DFT results

| Compound | Space group | System | Theory | Remark | Result | measured |
|---|---|---|---|---|---|---|
| VTiCN | R3m | under uniaxial strain of +2.4% in the [0001] direction | r²SCAN | - | volume 9.4 Å³ per atom | - |
| Sc₅AlN₆ | R32 | - | WC | doubtful: it includes the strain energy of another functional's geometry | E_f -1.79 eV/atom | - |
| 4H-SiC | P63mc | -3% biaxial strain in the (0001) plane | GW (G₀W₀@PBEsol) | - | computed band-gap energy 2.81 eV | unstrained SiC (4H, P63mc): band gap = 3.3 eV (indirect) |
| Sc₃InAl₂N₆ | Cm | +0.75% (001) biaxial strain | PBE | - | computed band-gap energy 1.21 eV | - |
| TaTi₃C₄ | Pm-3m | - | r²SCAN | - | VRH Poisson's ratio 0.210; polycrystalline P-wave velocity 8.699 km/s; polycrystalline shear wave velocity 5.270 km/s; Debye temperature from elastic constants 793.5 K | - |
| Cu₃GaN | Pm-3m | - | r2SCAN+SOC | - | E_f 0.30 eV/atom | - |
| LuPt₄P₂ | P4₂/mnm | - | PBEsol | - | volume 15.8 Å³ per atom | - |
| BAlAsSb | P3m1 | - | LDA | - | frequency of the lowest Γ-point optical mode (negative values denote imaginary frequencies) 58.83 cm⁻¹ | - |
| SnGe3Se3Te | Pm | - | rev-vdW-DF2 | doubtful | average electron effective mass 0.25 m0 | - |
| SrMg₄Hf | P-6m2 | - | SevenNet-l3i5 (machine-learned potential) | - | frequency of the lowest Γ-point optical mode (negative values denote imaginary frequencies) 50.76 cm⁻¹ | - |
| HfSi | Cmmm | keeping the TiSi lattice | MACE-MPA-0 (machine-learned potential) | without LO-TO splitting | maximum zone-center phonon frequency (no LO-TO splitting) 422 cm⁻¹ | - |
| L21-TiNi₂Al | - | - | SevenNet-l3i5 (machine-learned potential) | - | E_f -0.65 eV/atom | - |
| SnGeBi₄Se₈ | - | atomically thin sheet | r²SCAN | doubtful: the k-points may have missed a band edge, or a crossing of bands | ionization energy 5.90 eV | - |
| TaWAs₂Cl₂ | P-6m2 | - | optB88-vdW | - | DOS near E_F (about ±0.2 eV) 0.548 states/eV per atom | - |
| In3AlAs4 | Pmm2 | on the lattice of In3AlP4 | PBE+D3(BJ) | - | computed minimum vertical band gap 0.555 eV | - |
| Sc2GaAlN4 | I4/mmm | - | PET-MAD-S 1.6 (machine-learned potential) | - | volume 10.2 Å³ per atom | - |